At the ωB97X-D3(BJ) level, gaseous SnH2Cl⁻ (singlet, anion of: chlorodihydridotin) shows a Hirshfeld charge on the Sn atom of -0.18 e, a Hirshfeld charge on each H atom of -0.19 e and a Hirshfeld charge on the Cl atom of -0.45 e.
According to HSE06 on r2SCAN+rVV10 geometries, wz-Al0.75Sc0.25N with Ge and compensating vacancies on 6.25% and 2.08% of the cation lattice sites, respectively (stress-free, one quasi-random Al32Sc12Ge3N48 cell, lowest unconstrained path found for polarization reversal in 48 formula units) (remark: not checked against measurements) has a switching barrier of 71.7 meV per formula unit.
At the HISS level, a stack of SiO2 on 4H-SiC(11-20) (interface 2) (remark: one small model of the interface; the same calculation in HSE06 missed its lab check) shows a valence band offset (VBM of 4H-SiC less that of amorphous SiO2) of 2.43 eV and a conduction band offset (CBM of amorphous SiO2 less that of 4H-SiC) of 2.44 eV.
At the HSE06 on r2SCAN+rVV10 geometries level, w-GaN with Mg at 6.25% of the metal sites and charge-balancing vacancies at 2.08% of the N sites (stress-free, one quasi-random Ga45Mg3N47 cell, lowest unconstrained path found for polarization reversal in 48 formula units) shows a computed band gap (at the transition state) of 2.02 eV.
At the PBEsol (partly with r2SCAN force constants) + T-matrix and Boltzmann transport level, the Mo_Al defect in B3 aluminium arsenide (charge +1, 2 unpaired electrons, no free-carrier scattering, 1e20 defects/cm³) (remark: the same calculation in r2SCAN missed its lab check on dopants that give free carriers; the defect's scattering is probably a little low; leaves out scattering by the defect's spin or reorientation) shows a mean phonon-defect scattering rate from the force-constant change alone (0.5 THz) of 0.018 ns⁻¹, a mean phonon-defect scattering rate from the force-constant change alone (1 THz) of 0.34 ns⁻¹, a mean phonon-defect scattering rate from the force-constant change alone (1.5 THz) of 2.2 ns⁻¹, a mean phonon-defect scattering rate from the force-constant change alone (2 THz) of 12 ns⁻¹, a mean phonon-defect scattering rate from the force-constant change alone (3 THz) of 40 ns⁻¹ and a mean phonon-defect scattering rate from the force-constant change alone (4 THz) of 45 ns⁻¹.
At the DFT-PBEsol level, the Σ3 (111)[1-10] symmetric tilt grain boundary in rock-salt TiN (remark: not checked against measurements) shows a work of separation of 7.27 J/m².
At the r2SCAN+rVV10 level, (cyclopentadienyl)tris(dimethylamido)hafnium adsorbed on a full inhibitor layer of butanethiol (bound by BuSH → C4H9S* + ½ H2; 5.7 per nm²) on bare Ru(0001) (1.57 nm² cell) shows a shortest distance from the molecule's Hf to an inhibitor's H of 3.12 Å, a height of the precursor's Hf above the undisturbed layer's top heavy atom of 3.5 Å and a net Bader charge of the adsorbed molecule of 0.02 e.
According to DFT-PBEsol, intergranular aluminum diffusion along the Σ3(111)[1-10] symmetrical tilt boundary in fcc copper (remark: the same calculation in r2SCAN missed its lab check) has an energy of the substitutional Al above the most stable state of Al there of 0.00 eV and an energy of the pair of substitutional Al and a vacancy on Cu sites above the most stable state of Al there of 1.20 eV.
At the DFT (r2SCAN) level, a C_O-C_O pair in monoclinic hafnium dioxide [P21/c, No. 14] (charge 0, at a 4-fold site of O and a 3-fold site of O, C1 symmetry) shows a bond length C-C (at the defect) of 1.386 Å and a net spin moment of 0 μB.
At the HSE06 on r2SCAN+rVV10 geometries level, Pca2₁ HfO2 with Y on 6.25% and Ta on 6.25% of the cation sites (stress-free, one quasi-random Hf28Y2Ta2O64 cell) (remark: not checked against measurements) shows a computed band gap (counting any defect levels) of 5.39 eV.
According to ωB97M-V//ωB97X-D3(BJ), the EI fragmentation W(C6H6)(CO)2 + e⁻ → [C6H6]⁺ + W(CO)2 + 2e⁻ (gas phase) (remark: not checked against measurements) has a thermochemical threshold energy at 0 K of 12.63 eV.
At the r2SCAN-D4//PBE0-D3(BJ) level, the gas-phase reaction ZrCp2Me2 + H2O → ZrCpMe2(OH) + CpH (remark: not checked against measurements) shows a reaction enthalpy at 298 K of 31.3 kJ/mol.
According to rev-vdW-DF2, one Zn atom on free-standing monolayer 1H-TaS2 with one S vacancy in the upper face (where it lands from above, in a periodic sheet of 47 atoms) has a work function (on the atom's side) of 5.70 eV.
At the harmonic transition-state theory on optB88-vdW//rev-vdW-DF2 level, the surface reaction OSiO_ads → SiO_ads + O_ads on RhAl(110), Al/Rh termination (remark: the same calculation in rev-vdW-DF2 missed its lab check on barriers) shows a log10 of the forward rate constant in s⁻¹ (200 °C) of 3.0, a log10 of the forward rate constant in s⁻¹ (300 °C) of 4.7, a log10 of the forward rate constant in s⁻¹ (400 °C) of 5.9 and a log10 of the backward rate constant in s⁻¹ (300 °C, per site at unit coverages) of 8.6.
At the ωB97M(2) with measured sublimation enthalpies and rev-vdW-DF2's formation energy of the solid level, the reaction Co(iPr-dad)2(g) + 2 SiH3N(CH3)2(g) → CoSi2(s) + 2 HN(CH3)2(g) + 10/3 CH3CCH(g) + 2 CH3CN(g) + C2H4(g) + 19/3 H2(g) + N2(g) (iPr-dad: 1,4-diisopropyl-1,4-diazabutadiene) (remark: the same calculation in ωB97M-V missed its lab check) shows a reaction enthalpy at 298 K of 7.84 eV.
At the DFT (r2SCAN) level, H_O in low-density a-InGaZnO4 (4.75 g/cm³) (charge -1, with H bonded to In at 1.78 Å, and 2.72 Å from the nearest O) (remark: a learned potential made the glass; this method's wavenumbers just missed their lab check) shows a highest harmonic wavenumber of H of 1545 cm-1 and a Bader charge of H of -0.42 e.
At the DFT-PBEsol level, the 8-formula-unit anatase TiO2 cell containing 1 Ba_Ti and 2 F_O (lowest arrangement found, stress-free, space group P-42m, the ideal anatase cell's axes a ≤ b, single domain at 0 K and fixed strain) (remark: the same calculation in r2SCAN+rVV10 missed its lab check) shows a mean static permittivity of 42.7, a static permittivity along a of 51.4, a static permittivity along b of 51.4 and a static permittivity along c of 25.3.
According to DFT (r2SCAN), an O atom (bonded to 1 Ga and 3 Zn at 1.86 to 2.27 Å) in amorphous In-Ga-Zn-O (In:Ga:Zn = 5:1:6) (defect-free, quenched sample 1) (remark: such values missed their lab check; a learned potential made the glass) has a quadrupole coupling C_Q of ¹⁷O of 2.74 MHz and a field-gradient asymmetry η of 0.49.
According to r2SCAN-D4//ωB97X-D3(BJ), the gas-phase dissociative ionization e⁻ + SiH3(iPr) → SiH3 + iPr⁺ + 2 e⁻ (remark: not checked against measurements) has a thermochemical threshold energy at 0 K of 10.47 eV.
At the CCSD(T)//PBE0-D3(BJ) level, the gas-phase reaction In(NMe2)3 + H2O → In(NMe2)2(OH) + HNMe2 (remark: not checked against measurements) shows a reaction enthalpy at 298 K of -23.6 kJ/mol.
According to DFT (r2SCAN), a F_O-V_O pair in sapphire (aluminium oxide) (charge -1, atom: O with 3 Al at 1.79 to 1.85 Å, 2.6 Å from the defect) (remark: leaves out electrons in basins with no nucleus) has a Bader charge of O (ground state) of -1.65 e and a change in the Bader charge of O (from the perfect crystal) of 0.02 e.
According to ωB97M-V/C-PCM//B3LYP-D4 with no outer waters and a literature proton hydration energy, the solution-phase equilibrium [SeO3(OH)]⁻ ⇄ [SeO4]²⁻ + H⁺ (solvent: water) (remark: the same calculation in ωB97M-V/SMD missed its lab check) has a pKa at 25 °C of 7.7.
At the r2SCAN+rVV10 level, BCl3 adsorbed on bare Ti(0001) (coverage 0.84 per nm², intact) (remark: the slab's magnetism is unchecked; the slab's magnetism is probably much exaggerated; at best metastable, as a reacted form is lower in r2SCAN+rVV10; some Bader basins are ill defined) shows a net Bader charge on the adsorbate of -1.32 e.
At the DFT (r2SCAN) level, wurtzite Al0.67Sc0.33N containing 16.7 at.% boron relative to total cations ((0001) film at +2% biaxial strain, one quasi-random Al24Sc16B8N48 cell, single domain) (remark: not checked against measurements) shows an elastic constant C11 of 252 GPa, an elastic constant C12 of 122 GPa, an elastic constant C13 of 115 GPa, an elastic constant C33 of 172 GPa and an elastic constant C44 of 104 GPa.
At the ωB97M-V//ωB97X-D3(BJ) level, the gas-phase ion-pair formation e⁻ + Si(CH2Ph)(OMe)3 → Si(CH2Ph)(OMe)2⁺ + OCH3⁻ + e⁻ (remark: not checked against measurements) shows a thermochemical threshold energy at 0 K of 9.49 eV.
At the TASK level, O interstitial near the amorphous Al2O3/amorphous InGaZn4O7 interface (2.5 Å into the amorphous InGaZn4O7 from interface 2, bonded to 3 In at charge 0, bonded to 3 In at charge -2) (remark: one site in one model; a metastable level in HSE06; the glass itself may hold the carrier; includes a wider rearrangement of the stack; not converged with the cell's size; the same calculation in HSE06 missed its lab check) shows a transition level above valence band of amorphous InGaZn4O7 (-1/-2) of 0.51 eV.
According to PBEsol + Boltzmann transport with a constant mean free path, pyrite copper ditelluride (r2SCAN structure) (remark: not checked against measurements) has a transverse orbital magnetoresistance Δρ/ρ (averaged over three axes, with field times mean free path at 100 T nm) of 1.9 %, a transverse orbital magnetoresistance Δρ/ρ (averaged over three axes, with field times mean free path at 1000 T nm) of 54 %, a longitudinal orbital magnetoresistance Δρ/ρ (averaged over three axes, with field times mean free path at 100 T nm) of 0.97 % and a longitudinal orbital magnetoresistance Δρ/ρ (averaged over three axes, with field times mean free path at 1000 T nm) of 13 %.
At the r2SCAN+rVV10 level, polar orthorhombic Hf0.5Zr0.5O2 doped with 3.12% Mg (cation-site basis) with both compensating (1.56%) and uncompensated (3.12%) vacancies on the O sites (stress-free, one quasi-random Zr16Hf15MgO61 cell, single domain, axis 1 the long one and 3 along the polarization as counted from fluorite) (remark: not checked against measurements) shows an elastic constant C11 of 358 GPa, an elastic constant C22 of 383 GPa, an elastic constant C33 of 376 GPa, an elastic constant C23 of 126 GPa, an elastic constant C13 of 111 GPa and an elastic constant C12 of 141 GPa.
At the hybrid DFT (HSE06) level, O vacancy with added N near the amorphous Al2O3/amorphous InGa3Zn2O8 interface (1.2 Å into the amorphous Al2O3 from interface 1) (remark: one site in one model; a nearby site is lower; a lower state of another sort isn't counted; includes a wider rearrangement of the stack; a lower structure may be missing; not checked against measurements) shows a binding energy (positive if bound) relative to a free N atom (charge +2 before and after) of 2.28 eV, a binding energy (positive if bound) relative to a free N atom (Fermi level at the VBM of amorphous InGa3Zn2O8) of 3.45 eV, a binding energy (positive if bound) relative to a free N atom (Fermi level at mid-gap of amorphous InGa3Zn2O8) of 2.28 eV and a binding energy (positive if bound) relative to a free N atom (Fermi level at the CBM of amorphous InGa3Zn2O8) of 5.48 eV.
At the PBE0-D3(BJ)//ωB97X-D3(BJ) level, the dissociative attachment of a free electron to WF6 (gas phase, products WF5⁻ and F) (remark: not checked against measurements) shows a thermochemical threshold energy at 0 K of 2.71 eV.
According to r2SCAN-D4//ωB97X-D3(BJ), gaseous GaH2I (name: dihydridoiodogallium) (remark: this method's mean absolute error is over its lab check's limit) has a vertical ionization energy of 9.45 eV.
According to ωB97M-V//ωB97X-D3(BJ), the gas-phase dissociative ionization e⁻ + HfCp2(NH2) → HfCp2 + NH2⁺ + 2 e⁻ (remark: not checked against measurements; a ground state's spin is unsure) has a thermochemical threshold energy at 0 K of 15.74 eV.